DFT results

According to MACE-MPA-0 (machine-learned potential), CsTlPdSe2 in Imm2 (remark: without LO-TO splitting) has an ω_max(Γ) of 210 cm⁻¹.
According to PET-OMat-S (machine-learned potential), Pt2Cu2Al in R-3m (remark: without LO-TO splitting) has an ω_max(Γ) of 316 cm⁻¹.
According to rVV10, I6 Li2 Te1 in R3̄, #148 (remark: without LO-TO splitting) has an ω_max(Γ) of 221 cm⁻¹.
According to SevenNet-l3i5 (machine-learned potential), Mg3 Pd12 W1 in P4/mmm, #123 (remark: without LO-TO splitting) has an ω_max(Γ) of 244 cm⁻¹.